Calculated properties

At the DFT-PBE level, FeVMoO7 [P-1] shows a magnetic moment of 0.00 μB/atom.

At the DFT (r2SCAN) level, matlockite-type SrClF [P4/nmm] shows a magnetic moment of 0.00 μB/atom.

At the DFT (r2SCAN) level, BaHfV<sub>2</sub>O<sub>8</sub> [C2/m] shows a magnetic moment of 0.00 μB/atom.

According to r2SCAN+U, MnFeO<sub>2</sub>(OH)<sub>2</sub> [Cc] has a magnetic moment of 0.00 μB/atom.